a Si dangling bond (backed by two N and one O) with added Br near the interface of Si4O5N2 on Si(001), 1.9 Å into the amorphous Si4O5N2 from interface 1; HISS (remark: one site in one model; the site was built around H, so may be tight; a lower structure may be missing; not checked against measurements); defect passivation energy with chemical potentials set by Br2 molecules (Fermi energy at Si midgap, negative if exothermic): -1.96 eV; passivation reaction energy ΔEr (products minus reactants, HBr source, 1/2 H2 by-product, EF at mid-gap of Si): -1.40 eV
Br added to a threefold-coordinated C atom (bonded to three Si) near the interface of SiO2 with the polar surfaces of 4H-SiC, 0.9 Å into the 4H-SiC from interface 2, the C face, (000-1), of 4H-SiC against SiO2; r2SCAN meta-GGA (remark: one site in one model; the site was built around H, so may be tight; a lower structure may be missing; its depth differs with its charge; not checked against measurements); ΔE_rxn of passivation by atom exchange with molecular Br2 (< 0 if exothermic, mid-gap Fermi level in 4H-SiC): -0.33 eV; passivation ΔE (exothermic negative) for reaction with HBr giving off 1/2 H2, Fermi level at gap center of 4H-SiC: 0.20 eV